r2SCAN ΔSCF on r2SCAN+rVV10 geometries gives an In atom (bonded to 3 C, and to O of the surface) of intact adsorbed InMe3 on bare monoclinic ZrO2(-111) (coverage 0.75 per nm²) (remark: not checked against measurements) a XPS chemical shift of In 3d5/2 referenced to In bound to 3 C in gaseous In(CH3)3 of -1.69 eV, an initial-state effect on the In 3d5/2 BE shift, referenced to In with 3 C neighbours in gas-phase trimethylindium of -0.40 eV and an indium 3d5/2 core-level shift, final-state component, relative to In bonded to 3 C in gaseous trimethylindium (TMIn) of -1.29 eV.